Formula & Space group & Method & Result \\
\hline
MgPdCuBe & P4/nmm, No. 129 & r²SCAN & electrical resistivity of a square nanowire 8 nm wide at 300 K (r2SCAN) 16.0 μΩ·cm \\
(NF$_{4}$)(HF$_{2}$) & I$\bar{4}$m2, No. 119 & BSE on r2SCAN & N K-edge linear dichroism 0.859 Mb; energy of the first N K-edge peak below the conduction band minimum (BSE) 7.4 eV \\